First-principles data

Within r²SCAN+rVV10, Fm-3m Pt(111) on I4/mmm TiAl3(112) is found to have a work of separation of 5.42 J/m², a shortest distance across of 2.53 Å and a contact potential of 1.59 eV. Within r²SCAN+rVV10, a film of WC (101̄0) (P6̄m2) on SnO₂ (110) (P4₂/mnm) is found to have a shortest distance across of 2.12 Å and an interface dipole of -1.01 eV. Within r²SCAN+rVV10, a film of LiCoO₂ (0001) (R3̄m) on NiPS₃ (001) (C2/m) is found to have a work of separation of 0.520 J/m², a shortest distance across of 2.56 Å and an interface dipole of -2.11 eV. Hf(0001) on ThO2(110) (fluorite structure) was studied in r²SCAN+rVV10 with HSE06 band edges, where its electron barrier equals 1.86 eV.